Simulation summary

We ran DFT (r2SCAN) on the (100) surface of K2HOBr (P21/m) (12.6 Å film) and found that its conduction band minimum below the vacuum level is 0.7 eV.
When a hexagonal Au₂Sr₂PAs(11-20) slab (P-6m2) (6.6 Å film) is calculated with TASK, the conduction band minimum below the vacuum level is 3.1 eV.
We ran LDA+U on a tetragonal potassium nickel oxide K₂NiO₂(110) slab (I4/mmm) (11.1 Å film) and found that its conduction band minimum below the vacuum level is 2.5 eV.
We ran hybrid DFT (HSE06) on the (100) surface of Ba2HgPSb (P21/m) (7.6 Å film) and found that its conduction band minimum below the vacuum level is 2.3 eV.
We ran DFT (r2SCAN) on the (010) surface of Cd3O2S (Cc) (11.3 Å film) and found that its conduction band minimum below the vacuum level is 5.2 eV.
We ran DFT (r2SCAN) on a hexagonal SrHOCl(11-20) slab (P6₃mc) (10.3 Å film) and found that its conduction band minimum below the vacuum level is 1.1 eV.
We ran DFT (PBEsol) on an orthorhombic Cd₂STe(100) slab (Pmn2₁) (6.5 Å film) and found that its conduction band minimum below the vacuum level is 3.9 eV.
We ran vdW-DF-C09 on a 2D sheet of orthorhombic InSn₂SbTe₅ (Cmc2₁) (2 layers) and found that its conduction band minimum below the vacuum level is 3.7 eV.
When an orthorhombic rubidium calcium chloride RbCa₂Cl₅(100) slab (Immm) (6.3 Å film) is calculated with BLYP+D3(BJ), the conduction band minimum below the vacuum level is 1.7 eV.
We ran HSEsol on a trigonal cesium lead fluoride Cs₂PbF₆(11-20) slab (P-3m1) (6.4 Å film) and found that its conduction band minimum below the vacuum level is 3.2 eV.
We ran SCAN+rVV10 on the (010) surface of Pb2SnSe3 (Cmmm) (9.1 Å film) and found that its conduction band minimum below the vacuum level is 3.8 eV.
We ran DFT (r2SCAN) on a trigonal cesium manganese bismuth chloride CsMnBiCl₆(11-20) slab (P312) (13.7 Å film) and found that its conduction band minimum below the vacuum level is 3.4 eV.